Q: What does r²SCAN give for VFe4AlSi2 (R-3m)?
A: The Raman shift Δν̃ of the most intense peak is 385 cm^-1, the area % of the strongest Raman peak is 54, the Raman scattering efficiency of the most intense mode is 8900 ×10⁻⁹ per cm per sr, the Raman efficiency (total) is 16000 ×10⁻⁹ per cm per sr and the average electronic contribution to the dielectric constant is 29.33.

Q: What does r2SCAN+U give for NiMnCr2O6 (R3, rhombohedral) (for T = 600 K)?
A: The upper cut-off frequency enclosing 50% of the integrated spectral thermal conductivity κ(ω) is 93 cm^-1 and the upper cut-off frequency enclosing 90% of the integrated spectral thermal conductivity κ(ω) is 220 cm^-1.